Calculated properties

Compound	Symmetry	Case	experiment	Method	Remark	me* [mₑ]
TiSn2HfO8	P-1	-	-	DFT-PBEsol	-	1.00
TlGaS2	I4/mcm	-	-	DFT (r2SCAN)	-	0.32
monoclinic ordered Sc1.5Al1.5YN4	Cm	on the lattice of Sc3In2Al3N8	-	DFT (LDA)	-	0.51
orthorhombic InB7N8	Cmm2	-	-	optB86b-vdW	-	0.75
orthorhombic Ti2N2O	Cmc2_1	-2% biaxial strain in the (100) plane	-	rSCAN	-	0.98
rhombohedral ordered ZnSn0.5Si0.5O3	R3	+2.4% biaxial strain in the (0001) plane	-	LDA (VWN)	-	0.24
monoclinic ordered Sb2S1.5Se1.5	P2_1/m	+0.5% biaxial strain in the (001) plane	-	PBE+D3(BJ)	-	0.39
HfZrGe2O8	P2	-	-	DFT (LDA)	-	0.64
Ge3N4	P31c	-	-	DFT-PBE	-	0.24
monoclinic ordered Sc0.25In0.25Al0.5N	Pm	+3.6% uniaxial strain along [010]	-	DFT-PBE	-	0.24
cubic Pb2YNbO6	Fm-3m	-	-	PBE+rVV10L	-	0.28
rhombohedral ZnSnSeTe	R3m	-	-	DFT-PBE	-	0.11
15R-zinc(II) sulfide	-	-1.2% uniaxial strain along [11-20]	unstrained ZnS (phase not stated): electron mass = 0.28 m_e (at Γ)	DFT-PBE	-	0.17
trigonal Rb2PtC2	P-3m1	-	-	r2SCAN+rVV10	-	0.29
monoclinic MnCl2 (manganese dichloride)	C2/m	+1.5% shear strain between [010] and [100]	-	rev-vdW-DF2	doubtful	2.26
tetragonal Sr2PbSnO6	I4/m	at 6 GPa	-	GLLB-SC	-	0.32